Calculations on Li₂TiS₃ [C2/m] with r2SCAN yield a rigidity modulus of 37.1 GPa, a tensile modulus of 90.6 GPa, a ν of 0.22, a ρ_calc of 2.66 g cm⁻³, an incompressibility K of 53.6 GPa and an elastic anisotropy (universal index) of 0.19. Calculations on AuRhTeO₆ [P-31c] with r2SCAN yield a rigidity modulus of 34.5 GPa, a tensile modulus of 95.8 GPa, a ν of 0.39, a ρ_calc of 8.11 g cm⁻³, an incompressibility K of 130 GPa and an elastic anisotropy (universal index) of 6.0. Calculations on MoSCl [F-43m] with r2SCAN yield a rigidity modulus of 39.9 GPa, a tensile modulus of 99.4 GPa, a ν of 0.24, a ρ_calc of 4.67 g cm⁻³, an incompressibility K of 64.9 GPa and an elastic anisotropy (universal index) of 0.25. With r2SCAN, we obtain for CaLaPtSi₃ [Fmmm] a rigidity modulus of 59.6 GPa, a tensile modulus of 148 GPa, a ν of 0.24, a ρ_calc of 5.93 g cm⁻³, an incompressibility K of 90.4 GPa and an elastic anisotropy (universal index) of 0.50.